Relaxed structures from a DFT study of Ta at the coincidence interface of Rh(111) with Si-terminated 3C-SiC(111)

They can include metastable forms and reference structures, such as a clean host or a free molecule. Learned potentials proposed many of the starting structures, and made any amorphous part.

A periodic cell (C36Rh83Si36Ta), relaxed in r2SCAN with the first 30 atoms held:
156
Lattice="8.0618 4.6545 0 -8.0618 4.6545 0 0 0 25.4217" pbc="T T T"
Si -5.378 3.107 21.382
Si -0.003 3.106 21.382
Si 5.372 3.107 21.382
Si -2.696 4.651 21.382
Si 2.679 4.651 21.382
Si 8.053 4.651 21.382
Si -5.375 6.2 21.382
Si 0 6.201 21.382
Si 5.374 6.201 21.382
C -4.483 4.653 21.872
C 0.892 4.653 21.872
C 6.267 4.653 21.872
C 0.892 1.55 22.005
C -1.796 3.102 22.023
C 3.579 3.101 22.023
C -1.795 6.204 22.005
C 3.579 6.204 22.005
C 0.892 7.756 22.023
Rh -3.145 2.312 23.864
Rh -0.437 2.327 23.864
Rh 2.23 2.311 23.864
Rh -7.18 4.664 23.864
Rh -4.483 4.653 23.932
Rh -1.805 4.665 23.864
Rh 0.892 4.653 23.932
Rh 3.57 4.665 23.864
Rh 6.267 4.653 23.932
Rh -3.124 6.982 23.864
Rh -0.458 6.966 23.864
Rh 2.251 6.982 23.864
Rh 0.89 1.551 0.6
Rh -1.794 6.206 0.6
Rh 3.579 6.208 0.6
Rh -1.8 1.565 0.655
Rh -5.836 3.868 0.656
Rh -3.125 3.876 0.655
Rh -0.461 3.869 0.655
Rh 2.251 3.875 0.657
Rh 4.912 3.868 0.657
Rh -4.487 6.221 0.656
Rh 0.888 6.219 0.656
Rh -0.437 8.531 0.656
Rh -0.45 0.779 2.825
Rh -4.482 3.102 2.824
Rh 0.894 3.102 2.82
Rh -5.827 5.434 2.821
Rh -3.138 5.434 2.821
Rh -0.454 5.432 2.825
Rh 2.238 5.431 2.822
Rh 4.921 5.431 2.821
Rh -1.796 7.757 2.82
Rh -1.795 3.103 2.851
Rh 3.579 3.103 2.861
Rh 0.892 7.758 2.853
Rh -3.139 2.325 5.03
Rh -0.447 2.332 5.03
Rh 2.236 2.332 5.034
Rh -4.483 4.643 5.004
Rh -7.163 4.66 5.03
Rh -1.799 4.66 5.029
Rh 0.88 4.664 5.004
Rh 3.581 4.656 5.034
Rh 6.279 4.664 5.004
Rh -3.14 6.984 5.034
Rh -0.457 6.989 5.03
Rh 2.235 6.977 5.031
Rh -1.784 1.551 7.215
Rh 0.892 1.555 7.244
Rh -5.824 3.89 7.216
Rh -3.149 3.876 7.215
Rh -0.453 3.895 7.216
Rh 2.24 3.873 7.231
Rh 4.913 3.884 7.232
Rh -4.476 6.219 7.232
Rh -1.795 6.208 7.244
Rh 0.898 6.205 7.216
Rh 3.58 6.209 7.245
Rh -0.458 8.535 7.216
Rh -0.464 0.762 9.415
Rh -4.49 3.126 9.414
Rh -1.795 3.107 9.382
Rh 0.89 3.116 9.414
Rh -5.812 5.441 9.417
Rh -3.146 5.427 9.417
Rh -0.43 5.43 9.415
Rh 2.236 5.419 9.417
Rh 4.935 5.43 9.415
Rh -1.806 7.768 9.415
Rh 0.893 7.762 9.379
Ta 3.58 3.107 9.496
Rh -3.125 2.332 11.587
Rh -0.457 2.345 11.586
Rh 2.21 2.315 11.63
Rh -7.198 4.648 11.583
Rh -1.801 4.648 11.587
Rh 3.578 4.691 11.63
Rh -3.108 6.973 11.629
Rh -0.426 6.967 11.582
Rh 2.243 7.019 11.582
Rh -4.485 4.675 11.725
Rh 0.906 4.657 11.726
Rh 6.259 4.651 11.726
Si -2.715 1.599 13.799
Si 2.685 1.589 13.826
Si -0.034 3.058 13.8
Si 5.336 3.086 13.827
Si -2.639 4.65 13.799
Si 2.714 4.632 13.826
Si -8.01 4.655 13.802
Si -0.034 6.253 13.801
Si 2.656 7.707 13.802
C -4.477 4.643 14.366
C 0.879 4.653 14.366
C 6.272 4.665 14.366
C 0.902 1.553 14.49
C -1.796 3.102 14.503
C 3.578 3.102 14.528
C -1.803 6.213 14.49
C 3.575 6.195 14.49
C 0.891 7.756 14.501
Si -4.481 4.649 16.323
Si 0.886 4.654 16.322
Si 6.269 4.657 16.323
Si 0.895 1.552 16.363
Si -1.796 3.102 16.366
Si 3.579 3.102 16.384
Si -1.799 6.207 16.363
Si 3.578 6.2 16.363
Si 0.891 7.756 16.366
C -0.901 1.543 16.967
C -3.593 3.107 16.967
C 1.779 3.113 16.972
C -6.263 4.654 16.966
C -0.893 4.656 16.967
C 4.488 4.655 16.972
C -3.593 6.192 16.972
C 1.782 6.194 16.966
C -0.906 7.766 16.966
Si -0.902 1.544 18.862
Si -3.592 3.107 18.861
Si 1.781 3.109 18.864
Si -6.266 4.654 18.861
Si -0.893 4.655 18.861
Si 4.484 4.654 18.864
Si -3.591 6.196 18.864
Si 1.784 6.197 18.861
Si -0.904 7.763 18.861
C -2.696 1.563 19.476
C 2.676 1.563 19.476
C -0.013 3.091 19.476
C -8.052 4.652 19.475
C -2.678 4.651 19.476
C 2.698 4.652 19.476
C -0.01 6.217 19.474
C -2.699 7.744 19.476
C 2.675 7.744 19.475

A periodic cell (C36Rh83Si36Ta), relaxed in r2SCAN with the first 30 atoms held:
156
Lattice="8.0618 4.6545 0 -8.0618 4.6545 0 0 0 25.4217" pbc="T T T"
Si -5.378 3.107 21.382
Si -0.003 3.106 21.382
Si 5.372 3.107 21.382
Si -2.696 4.651 21.382
Si 2.679 4.651 21.382
Si 8.053 4.651 21.382
Si -5.375 6.2 21.382
Si 0 6.201 21.382
Si 5.374 6.201 21.382
C -4.483 4.653 21.872
C 0.892 4.653 21.872
C 6.267 4.653 21.872
C 0.892 1.55 22.005
C -1.796 3.102 22.023
C 3.579 3.101 22.023
C -1.795 6.204 22.005
C 3.579 6.204 22.005
C 0.892 7.756 22.023
Rh -3.145 2.312 23.864
Rh -0.437 2.327 23.864
Rh 2.23 2.311 23.864
Rh -7.18 4.664 23.864
Rh -4.483 4.653 23.932
Rh -1.805 4.665 23.864
Rh 0.892 4.653 23.932
Rh 3.57 4.665 23.864
Rh 6.267 4.653 23.932
Rh -3.124 6.982 23.864
Rh -0.458 6.966 23.864
Rh 2.251 6.982 23.864
Rh 0.89 1.551 0.595
Rh -1.797 6.205 0.593
Rh 3.578 6.206 0.594
Rh -1.802 1.565 0.656
Rh -5.838 3.869 0.657
Rh -3.125 3.875 0.66
Rh -0.463 3.868 0.656
Rh 2.248 3.877 0.66
Rh 4.912 3.868 0.655
Rh -4.489 6.218 0.657
Rh 0.887 6.217 0.655
Rh -0.442 8.529 0.661
Rh -0.451 0.777 2.82
Rh -4.484 3.101 2.82
Rh 0.891 3.101 2.821
Rh -5.829 5.43 2.829
Rh -3.14 5.43 2.82
Rh -0.455 5.43 2.823
Rh 2.235 5.43 2.826
Rh 4.92 5.429 2.824
Rh -1.795 7.756 2.821
Rh 0.891 7.757 2.848
Rh -1.798 3.103 2.854
Rh 3.576 3.1 2.85
Rh -3.148 2.329 5.03
Rh -0.467 2.331 5.005
Rh 2.233 2.326 5.031
Rh 0.887 4.647 5.03
Rh 3.581 4.648 5.03
Rh -7.169 4.656 5.028
Rh -4.486 4.655 5.03
Rh -1.8 4.661 5.032
Rh 6.267 4.656 5.032
Rh -3.126 6.987 5.001
Rh -0.451 6.984 5.029
Rh 2.234 6.963 5.004
Rh 0.888 1.548 7.235
Rh -1.791 1.552 7.221
Rh -5.835 3.891 7.216
Rh -3.149 3.871 7.22
Rh -0.462 3.885 7.22
Rh 2.225 3.873 7.221
Rh 4.92 3.886 7.221
Rh -4.489 6.197 7.228
Rh -1.799 6.206 7.242
Rh 0.899 6.198 7.215
Rh 3.576 6.202 7.241
Rh -0.463 8.526 7.223
Rh -0.447 0.755 9.426
Rh -4.496 3.119 9.407
Rh -1.796 3.1 9.386
Rh 0.884 3.106 9.415
Rh 3.575 3.104 9.381
Rh -3.153 5.413 9.416
Rh -0.435 5.429 9.424
Rh 2.226 5.418 9.417
Rh 4.944 5.429 9.428
Rh -1.807 7.773 9.423
Rh 0.894 7.765 9.378
Ta -5.801 5.44 9.474
Rh -3.128 2.312 11.585
Rh -0.443 2.339 11.592
Rh 2.24 2.329 11.62
Rh -7.209 4.615 11.613
Rh -1.818 4.641 11.596
Rh 3.549 4.663 11.586
Rh -3.147 6.997 11.586
Rh -0.457 6.959 11.583
Rh 2.235 7.006 11.585
Rh -4.497 4.657 11.717
Rh 0.88 4.665 11.724
Rh 6.255 4.651 11.78
Si -2.721 1.605 13.805
Si 2.663 1.583 13.817
Si -0.029 3.059 13.807
Si -8.019 4.673 13.836
Si -2.633 4.654 13.812
Si 2.738 4.66 13.806
Si -0.032 6.256 13.801
Si -2.72 7.708 13.802
Si 2.659 7.716 13.805
C -4.475 4.648 14.371
C 0.893 4.659 14.353
C 6.261 4.659 14.353
C 0.895 1.559 14.516
C -1.792 3.103 14.508
C 3.577 3.103 14.501
C -1.794 6.209 14.504
C 3.578 6.209 14.504
C 0.89 7.763 14.499
Si -4.48 4.653 16.323
Si 0.892 4.656 16.317
Si 6.264 4.656 16.321
Si 0.893 1.554 16.377
Si -1.794 3.103 16.371
Si 3.578 3.103 16.368
Si -1.795 6.207 16.368
Si 3.579 6.208 16.368
Si 0.892 7.761 16.368
C -0.906 1.54 16.971
C -3.591 3.112 16.973
C 1.782 3.116 16.971
C -6.261 4.655 16.971
C -0.887 4.656 16.968
C 4.486 4.655 16.968
C -3.592 6.197 16.97
C 1.781 6.198 16.966
C -0.906 7.769 16.967
Si -0.904 1.543 18.864
Si -3.591 3.109 18.864
Si 1.784 3.111 18.864
Si -6.265 4.654 18.863
Si -0.891 4.655 18.862
Si 4.484 4.655 18.862
Si -3.591 6.199 18.862
Si 1.783 6.199 18.862
Si -0.904 7.765 18.862
C -2.697 1.563 19.477
C 2.677 1.564 19.476
C -0.012 3.091 19.476
C -8.051 4.653 19.477
C -2.676 4.653 19.476
C 2.698 4.654 19.476
C -0.01 6.219 19.475
C -2.699 7.746 19.476
C 2.676 7.745 19.476

A periodic cell (C36Rh83Si36Ta), relaxed in r2SCAN with the first 30 atoms held:
156
Lattice="8.0618 4.6545 0 -8.0618 4.6545 0 0 0 25.4217" pbc="T T T"
Si -5.378 3.107 21.382
Si -0.003 3.106 21.382
Si 5.372 3.107 21.382
Si -2.696 4.651 21.382
Si 2.679 4.651 21.382
Si 8.053 4.651 21.382
Si -5.375 6.2 21.382
Si 0 6.201 21.382
Si 5.374 6.201 21.382
C -4.483 4.653 21.872
C 0.892 4.653 21.872
C 6.267 4.653 21.872
C 0.892 1.55 22.005
C -1.796 3.102 22.023
C 3.579 3.101 22.023
C -1.795 6.204 22.005
C 3.579 6.204 22.005
C 0.892 7.756 22.023
Rh -3.145 2.312 23.864
Rh -0.437 2.327 23.864
Rh 2.23 2.311 23.864
Rh -7.18 4.664 23.864
Rh -4.483 4.653 23.932
Rh -1.805 4.665 23.864
Rh 0.892 4.653 23.932
Rh 3.57 4.665 23.864
Rh 6.267 4.653 23.932
Rh -3.124 6.982 23.864
Rh -0.458 6.966 23.864
Rh 2.251 6.982 23.864
Rh 0.891 1.553 0.594
Rh -1.795 6.206 0.595
Rh 3.578 6.206 0.595
Rh -1.8 1.565 0.657
Rh -5.836 3.869 0.658
Rh -3.125 3.875 0.658
Rh -0.461 3.869 0.657
Rh 2.249 3.876 0.657
Rh 4.913 3.868 0.658
Rh -4.487 6.219 0.657
Rh 0.888 6.218 0.657
Rh -0.437 8.53 0.658
Rh -0.451 0.777 2.821
Rh -4.481 3.103 2.82
Rh 0.891 3.102 2.825
Rh -5.828 5.43 2.821
Rh -3.138 5.433 2.821
Rh -0.453 5.432 2.825
Rh 2.237 5.431 2.826
Rh 4.922 5.432 2.821
Rh -1.795 7.757 2.821
Rh -1.796 3.102 2.855
Rh 3.581 3.103 2.855
Rh 0.892 7.759 2.855
Rh -3.139 2.331 5.026
Rh -0.45 2.327 5.024
Rh 2.233 2.331 5.023
Rh -7.168 4.656 5.027
Rh -4.483 4.655 5.027
Rh -1.792 4.658 5.023
Rh 0.892 4.655 5.037
Rh 3.58 4.66 5.023
Rh 6.266 4.655 5.029
Rh -3.141 6.982 5.027
Rh -0.455 6.983 5.024
Rh 2.236 6.98 5.024
Rh 0.892 1.534 7.209
Rh -1.78 1.551 7.218
Rh -5.826 3.883 7.217
Rh -3.14 3.883 7.215
Rh -0.454 3.89 7.221
Rh 2.229 3.877 7.22
Rh 4.918 3.897 7.22
Rh -4.482 6.208 7.215
Rh -1.813 6.22 7.209
Rh 0.9 6.206 7.22
Rh 3.597 6.219 7.209
Rh -0.463 8.525 7.22
Rh -0.459 0.769 9.437
Rh -4.482 3.121 9.417
Rh -1.798 3.103 9.381
Rh 0.884 3.125 9.428
Rh 3.583 3.105 9.382
Rh -5.813 5.425 9.418
Rh -3.153 5.425 9.418
Rh -0.432 5.43 9.428
Rh 2.224 5.417 9.428
Rh 4.935 5.432 9.436
Rh -1.8 7.771 9.435
Rh 0.891 7.764 9.382
Rh -3.128 2.317 11.587
Rh 2.267 2.314 11.567
Rh -0.445 2.366 11.581
Rh -1.828 4.64 11.566
Rh 3.546 4.648 11.582
Rh -7.188 4.655 11.586
Rh -3.132 7.003 11.587
Rh -0.426 6.961 11.582
Rh 2.236 7.022 11.567
Ta 0.892 4.658 11.667
Rh -4.483 4.659 11.844
Rh 6.267 4.659 11.806
Si -2.722 1.604 13.805
Si 2.65 1.607 13.805
Si -0.056 3.016 13.817
Si -8.005 4.655 13.805
Si -2.626 4.655 13.805
Si 2.786 4.652 13.817
Si -0.054 6.296 13.817
Si -2.721 7.705 13.806
Si 2.652 7.701 13.806
C -4.483 4.654 14.346
C 0.892 4.655 14.277
C 6.266 4.654 14.347
C 0.892 1.546 14.517
C -1.802 3.101 14.52
C 3.584 3.098 14.52
C -1.8 6.208 14.518
C 3.584 6.209 14.518
C 0.893 7.765 14.52
Si -4.483 4.654 16.318
Si 0.892 4.654 16.292
Si 6.266 4.654 16.318
Si 0.892 1.548 16.374
Si -1.799 3.101 16.376
Si 3.582 3.1 16.376
Si -1.798 6.207 16.375
Si 3.582 6.207 16.375
Si 0.892 7.761 16.376
C -0.906 1.539 16.971
C -3.595 3.115 16.973
C 1.779 3.116 16.96
C -6.26 4.655 16.973
C -0.884 4.654 16.96
C 4.488 4.654 16.971
C -3.594 6.192 16.973
C 1.78 6.192 16.96
C -0.907 7.769 16.971
Si -0.904 1.542 18.864
Si -3.592 3.111 18.865
Si 1.781 3.112 18.859
Si -6.264 4.654 18.865
Si -0.888 4.654 18.859
Si 4.484 4.654 18.864
Si -3.592 6.196 18.865
Si 1.782 6.194 18.859
Si -0.905 7.765 18.864
C -2.698 1.564 19.476
C 2.676 1.565 19.475
C -0.012 3.09 19.474
C -8.051 4.653 19.476
C -2.675 4.652 19.475
C 2.698 4.652 19.474
C -0.01 6.218 19.474
C -2.699 7.744 19.476
C 2.674 7.743 19.475

A periodic cell (C36Rh83Si36Ta), relaxed in r2SCAN with the first 30 atoms held:
156
Lattice="8.0618 4.6545 0 -8.0618 4.6545 0 0 0 25.4217" pbc="T T T"
Si -5.378 3.107 21.382
Si -0.003 3.106 21.382
Si 5.372 3.107 21.382
Si -2.696 4.651 21.382
Si 2.679 4.651 21.382
Si 8.053 4.651 21.382
Si -5.375 6.2 21.382
Si 0 6.201 21.382
Si 5.374 6.201 21.382
C -4.483 4.653 21.872
C 0.892 4.653 21.872
C 6.267 4.653 21.872
C 0.892 1.55 22.005
C -1.796 3.102 22.023
C 3.579 3.101 22.023
C -1.795 6.204 22.005
C 3.579 6.204 22.005
C 0.892 7.756 22.023
Rh -3.145 2.312 23.864
Rh -0.437 2.327 23.864
Rh 2.23 2.311 23.864
Rh -7.18 4.664 23.864
Rh -4.483 4.653 23.932
Rh -1.805 4.665 23.864
Rh 0.892 4.653 23.932
Rh 3.57 4.665 23.864
Rh 6.267 4.653 23.932
Rh -3.124 6.982 23.864
Rh -0.458 6.966 23.864
Rh 2.251 6.982 23.864
Rh 0.888 1.561 0.593
Rh -1.8 6.215 0.593
Rh 3.574 6.215 0.594
Rh -1.804 1.573 0.653
Rh -5.842 3.878 0.653
Rh -3.129 3.885 0.654
Rh -0.466 3.877 0.655
Rh 2.245 3.884 0.655
Rh 4.907 3.877 0.655
Rh -4.492 6.227 0.653
Rh 0.883 6.227 0.653
Rh -0.442 8.539 0.656
Rh -0.462 0.794 2.822
Rh -4.492 3.119 2.814
Rh -1.804 3.12 2.847
Rh 0.883 3.12 2.818
Rh 3.569 3.12 2.848
Rh -5.837 5.449 2.82
Rh -3.146 5.449 2.821
Rh -0.463 5.449 2.816
Rh 4.912 5.449 2.817
Rh 2.227 5.452 2.823
Rh -1.805 7.774 2.816
Rh 0.882 7.774 2.846
Rh -3.156 2.355 5.017
Rh -0.462 2.352 5.02
Rh 2.223 2.356 5.025
Rh -7.18 4.685 5.017
Rh -4.498 4.682 5.02
Rh -1.813 4.687 5.012
Rh 0.877 4.679 5.018
Rh 3.567 4.684 5.025
Rh 6.258 4.685 5.014
Rh -3.153 7.008 5.02
Rh -0.47 7.008 5.022
Rh 2.221 7.002 5.013
Rh -1.801 1.591 7.206
Rh 0.879 1.581 7.232
Rh -5.847 3.901 7.178
Rh -3.17 3.911 7.204
Rh -0.488 3.933 7.183
Rh 2.209 3.905 7.206
Rh 4.923 3.933 7.18
Rh -4.496 6.239 7.218
Rh -1.815 6.243 7.23
Rh 0.882 6.231 7.21
Rh 3.562 6.234 7.231
Rh -0.466 8.568 7.203
Rh -0.493 0.804 9.41
Rh -4.512 3.152 9.401
Rh -1.825 3.157 9.369
Rh 0.848 3.162 9.407
Rh 3.558 3.15 9.384
Rh -3.161 5.456 9.414
Rh -0.465 5.477 9.42
Rh 2.203 5.473 9.416
Rh 4.923 5.479 9.412
Rh -1.819 7.82 9.39
Rh 0.878 7.796 9.365
Rh -5.802 5.455 9.463
Ta 2.198 2.426 11.435
Rh -3.132 7.051 11.546
Rh -3.171 2.399 11.588
Rh -0.479 2.386 11.58
Rh -7.256 4.693 11.554
Rh -1.857 4.693 11.579
Rh 3.533 4.72 11.576
Rh -0.467 7.025 11.596
Rh 2.214 7.069 11.575
Rh 6.225 4.717 11.714
Rh 0.868 4.696 11.825
Rh -4.602 4.83 12.009
Si -2.71 1.578 13.785
Si -0.023 3.044 13.805
Si -8.008 4.632 13.789
Si -2.601 4.626 13.819
Si 2.74 4.641 13.805
Si -0.032 6.252 13.803
Si -2.701 7.692 13.782
Si 2.661 7.664 13.817
Si -5.345 6.143 13.961
C -4.434 4.571 14.422
C 0.895 4.645 14.362
C 6.275 4.636 14.359
C 0.916 1.532 14.497
C -1.776 3.072 14.51
C 3.583 3.071 14.492
C -1.791 6.192 14.509
C 3.592 6.173 14.51
C 0.9 7.746 14.51
Si 0.895 4.646 16.319
Si 6.274 4.638 16.312
Si 0.902 1.539 16.376
Si -1.783 3.083 16.372
Si 3.583 3.087 16.374
Si -4.462 4.618 16.359
Si -1.788 6.193 16.37
Si 3.588 6.184 16.372
Si 0.897 7.743 16.371
C -0.894 1.523 16.968
C -3.577 3.084 16.985
C 1.786 3.103 16.969
C -6.252 4.64 16.973
C -0.882 4.641 16.969
C 4.495 4.635 16.968
C -3.587 6.179 16.973
C 1.789 6.183 16.97
C -0.899 7.754 16.971
Si -0.897 1.532 18.864
Si -3.584 3.095 18.872
Si 1.787 3.102 18.865
Si -6.261 4.645 18.867
Si -0.887 4.645 18.863
Si 4.488 4.642 18.863
Si -3.586 6.189 18.867
Si 1.787 6.189 18.863
Si -0.9 7.755 18.863
C 2.68 1.556 19.475
C -0.008 3.082 19.475
C -2.673 4.644 19.477
C 2.702 4.645 19.475
C -0.007 6.21 19.475
C 5.371 6.205 19.477
C -2.695 7.736 19.477
C 2.68 7.736 19.477
C 0.015 9.299 19.477

A slab (C36Rh83Si36Ta, net moment 9 μB), relaxed in r2SCAN with the first 30 atoms held:
156
Lattice="8.0618 4.6545 0 -8.0618 4.6545 0 0 0 36.14" pbc="T T F"
Si -5.377 3.107 14.035
Si -0.003 3.106 14.035
Si 5.372 3.107 14.035
Si -2.696 4.651 14.035
Si 2.679 4.651 14.035
Si 8.054 4.651 14.035
Si -5.374 6.2 14.035
Si 0 6.201 14.035
Si 5.375 6.201 14.035
C -4.483 4.653 14.525
C 0.892 4.653 14.525
C 6.267 4.653 14.525
C 0.892 1.55 14.658
C -1.795 3.102 14.677
C 3.579 3.101 14.677
C -1.795 6.204 14.658
C 3.579 6.204 14.658
C 0.892 7.756 14.677
Rh -3.145 2.312 16.517
Rh -0.436 2.327 16.517
Rh 2.23 2.311 16.517
Rh -7.179 4.664 16.517
Rh -1.804 4.665 16.517
Rh 3.57 4.665 16.517
Rh -3.123 6.982 16.517
Rh -0.457 6.966 16.517
Rh 2.251 6.982 16.517
Rh -4.483 4.653 16.585
Rh 0.892 4.653 16.585
Rh 6.267 4.653 16.585
Si 2.683 1.55 6.496
Si -0.004 3.1 6.496
Si 5.37 3.1 6.496
Si -2.69 4.652 6.496
Si 2.685 4.652 6.496
Si 8.059 4.652 6.496
Si -0.004 6.205 6.496
Si 5.371 6.205 6.496
Si 2.683 7.755 6.496
C 0.892 1.549 7.093
C -1.795 3.101 7.094
C 3.58 3.101 7.094
C -4.482 4.652 7.089
C 0.892 4.652 7.089
C 6.267 4.652 7.089
C -1.795 6.204 7.093
C 3.58 6.204 7.093
C 0.892 7.755 7.094
Si 0.892 1.549 9.001
Si -1.795 3.101 9.002
Si 3.58 3.101 9.002
Si -4.482 4.653 8.996
Si 0.892 4.652 8.996
Si 6.267 4.652 8.996
Si -1.795 6.204 9.001
Si 3.579 6.204 9.001
Si 0.892 7.755 9.002
C -0.9 1.547 9.61
C -3.588 3.103 9.61
C 1.786 3.103 9.61
C -6.271 4.653 9.61
C -0.896 4.653 9.61
C 4.478 4.653 9.61
C -3.588 6.201 9.61
C 1.787 6.201 9.61
C -0.901 7.758 9.61
Si -0.9 1.547 11.513
Si -3.588 3.103 11.512
Si 1.786 3.103 11.513
Si -6.271 4.653 11.512
Si -0.896 4.653 11.513
Si 4.478 4.653 11.513
Si -3.588 6.202 11.513
Si 1.787 6.202 11.513
Si -0.901 7.758 11.512
C -2.695 1.56 12.121
C 2.679 1.559 12.121
C -0.01 3.092 12.121
C -8.054 4.652 12.121
C -2.679 4.651 12.121
C 2.695 4.652 12.121
C -0.008 6.214 12.121
C -2.697 7.746 12.121
C 2.677 7.746 12.121
Rh -1.8 1.565 18.735
Rh 0.891 1.55 18.67
Rh -5.836 3.869 18.736
Rh -3.124 3.873 18.739
Rh -0.462 3.869 18.734
Rh 2.248 3.876 18.739
Rh 4.914 3.869 18.735
Rh -4.487 6.219 18.736
Rh -1.796 6.205 18.669
Rh 0.888 6.218 18.735
Rh 3.578 6.204 18.669
Rh -0.441 8.528 18.739
Rh -0.45 0.775 20.9
Rh -4.482 3.101 20.9
Rh -1.795 3.102 20.935
Rh 0.893 3.1 20.9
Rh 3.578 3.102 20.93
Rh -5.827 5.429 20.909
Rh -3.139 5.429 20.9
Rh -0.453 5.429 20.905
Rh 2.236 5.43 20.905
Rh 4.921 5.429 20.905
Rh -1.796 7.754 20.905
Rh 0.892 7.758 20.93
Rh -3.144 2.328 23.111
Rh -0.463 2.331 23.088
Rh 2.234 2.325 23.113
Rh -7.166 4.656 23.113
Rh -4.484 4.655 23.116
Rh -1.796 4.657 23.112
Rh 0.893 4.65 23.114
Rh 3.582 4.651 23.111
Rh 6.27 4.656 23.114
Rh -3.125 6.985 23.087
Rh -0.45 6.983 23.111
Rh 2.237 6.964 23.087
Rh -1.796 1.551 25.322
Rh 0.894 1.551 25.311
Rh -5.826 3.882 25.317
Rh -3.142 3.88 25.32
Rh -0.453 3.88 25.321
Rh 2.235 3.875 25.32
Rh 4.924 3.879 25.322
Rh -4.485 6.203 25.317
Rh -1.795 6.206 25.316
Rh 0.893 6.204 25.322
Rh 3.579 6.205 25.315
Rh -0.45 8.534 25.321
Rh -0.436 0.777 27.501
Rh -4.489 3.114 27.502
Rh -1.795 3.105 27.494
Rh 0.899 3.091 27.502
Rh 3.573 3.092 27.503
Rh -3.15 5.43 27.501
Rh -0.451 5.431 27.493
Rh 2.239 5.43 27.492
Rh 4.923 5.431 27.493
Rh -1.794 7.757 27.494
Rh 0.899 7.769 27.503
Ta -5.825 5.43 27.584
Rh -3.129 2.314 29.642
Rh 6.251 4.649 29.643
Rh -1.781 4.652 29.643
Rh 0.888 4.67 29.642
Rh 3.581 4.669 29.643
Rh -0.465 6.97 29.644
Rh -0.448 2.323 29.655
Rh 2.234 2.33 29.695
Rh -7.175 4.653 29.693
Rh -4.481 4.653 29.693
Rh -3.144 6.977 29.657
Rh 2.235 6.985 29.655
